First-principles data

crystal & symmetry & system & functional & remark & result \\
\hline
adsorbate-free Mo (110) facet & - & surface Mo atom (bonded to 2 H and 10 Mo; 0.1 Å above the adsorbate-free surface's top heavy atom) beside intact adsorbed H2, adsorbed at an areal density of 0.89/nm² & PBEsol ΔSCF on r2SCAN+rVV10 geometries & at best metastable, as a reacted form is lower & core-level Mo 3d5/2 binding energy (from the Fermi level, calibrated to one measured line) 227.55 eV; core-level Mo 3d5/2 binding-energy shift (relative to the substrate's own line) -0.34 eV \\
4H-SiC(0001), with one H on each top Si atom & - & aniline adsorbed, 0.98 nm² cell & rev-vdW-DF2//r2SCAN+rVV10 & not checked against measurements; on the hexagonally stacked one of this polytype's two terraces & molecular adsorption energy (negative if bound) -0.43 eV \\
monoclinic HfO2 & P21/c & Co on Hf's site, charge -2, spin 3/2, about C1 symmetry, nucleus: O with 3 Hf at 2.10 to 2.19 Å and 1 Co at 2.22 Å, 2.22 Å from the atom with the most spin & HSE & - & isotropic ¹⁷O hyperfine coupling a -9.62 MHz; axial ¹⁷O hyperfine coupling b (A∥ = a + 2b) -2.02 MHz; quadrupole coupling eQVzz/h of ¹⁷O -0.71 MHz; field-gradient asymmetry η 0.06; net spin on the atom (in its Voronoi cell) 0.025 electrons; net s spin on the atom (in its PAW sphere) 0.003 electrons \\
O-terminated TiN(111) (1 ML of O on the sites of the next N layer, with H on one third of the O atoms) & - & C atom (in C5H14AlO; bonded to 3 H and C; one of 2 alike) of reacted AlMe2(OiPr) (turned into C5H14AlO (with H from the slab, on O)), adsorbed at an areal density of 1.08/nm² & r2SCAN ΔSCF on r2SCAN+rVV10 geometries & its lab check passed, but had no case like this; an idealized termination; other products may be lower; the hole is probably overscreened in this small cell & core-level C 1s binding energy (from the Fermi level, calibrated to one measured line) 285.90 eV \\
gaseous Al(CH3CH(CH2)CH3)2(dmap) & - & 10 Pa in 100 Pa of N2, dmap: 1-dimethylamino-2-propoxide & unimolecular rate theory on r2SCAN-D4//PBE0-D3(BJ) & the same calculation in ωB97M-V missed its lab check on main-group rates & log10 of the total one-step unimolecular decomposition rate in s⁻¹ (100 °C) -9.2; log10 of the total one-step unimolecular decomposition rate in s⁻¹ (200 °C) -4.5; log10 of the total one-step unimolecular decomposition rate in s⁻¹ (300 °C) -1.4; log10 of the total one-step unimolecular decomposition rate in s⁻¹ (400 °C) 0.8; temperature at which the total one-step unimolecular decomposition rate reaches 0.01 s⁻¹ 275 °C \\
amorphous In-Ga-Zn oxide (In:Ga:Zn = 1:3:2) & - & O atom (neighbours Ga at 1.95 Å (which has 5 O), Zn at 1.96 Å (4 O), Zn at 2.00 Å (4 O), In at 2.20 Å (5 O)), defect-free, quenched sample 3, 1 eV broadening, energy scale calibrated to ZnO's measured peak & r2SCAN with half a core hole & not checked against measurements; a learned potential made the glass & peak cross-section of the O K-edge absorption (1st of 3 peaks) 1.15 Mb; peak cross-section of the O K-edge absorption (2nd of 3 peaks) 1.02 Mb; peak cross-section of the O K-edge absorption (3rd of 3 peaks) 0.96 Mb \\
reaction Ru(acac)* + O* → Ru(CH3C(O)CHC(CH2)O)* + OH* on Ru(0001) & - & acac: acetylacetonate & rev-vdW-DF2 & this method missed its lab check & activation barrier from the separately adsorbed reactants 1.34 eV \\
gas-phase dissociative ionization e⁻ + SiMe(NCO) → Si(NCO)⁺ + CH3 + 2 e⁻ & - & - & PBE0-D3(BJ)//ωB97X-D3(BJ) & not checked against measurements & thermochemical threshold energy at 0 K 10.08 eV \\
reaction IrO(cod)* → IrO* + cod* on Ir(111) & - & cod: 1,5-cyclooctadiene & harmonic transition-state theory on RPBE//rev-vdW-DF2 & - & log10 of the forward rate constant in s⁻¹ (200 °C) -1.3; log10 of the forward rate constant in s⁻¹ (300 °C) 1.5; log10 of the forward rate constant in s⁻¹ (400 °C) 3.5; log10 of the backward rate constant in s⁻¹ (300 °C, per site at unit coverages) 5.8 \\
single Cr atom on suspended h-BN monolayer containing one Stone-Wales (5-7-7-5) defect & - & - & RPBE on r2SCAN+rVV10 geometries & not checked against measurements; the atom heals the defect; a trap on the path costs more to leave; from below, a trap on the path costs more to leave; the highest hop lies on one face, not in the crossing & barrier to pass through the sheet from where it lands (from above) 0.51 eV; barrier to pass through the sheet from where it lands (from below) 0.73 eV \\
the gas-phase reaction Si(NHMe)(OMe)3 → SiH(OMe)3 + HN=CH2 & - & - & ωB97M(2)//PBE0-D3(BJ) & not checked against measurements & activation enthalpy at 298 K (one step) 331.0 kJ/mol \\
H interstitial near the Ge(001) interface with GeO2 & - & 6.3 Å into Ge, measured from interface 1, 2 Ge bonds (q = +1), 1 Ge bonds (q = -1) & HSE & one site in one model; a metastable level; this method missed its lab check; includes rebonding & vertical level above valence band of Ge (charge +1 to 0) 0.60 eV; relaxation energy after the vertical transition (charge +1 to 0) 0.08 eV; mass-weighted displacement ΔQ between the charge states (+1/0) 7.8 amu^½ Å \\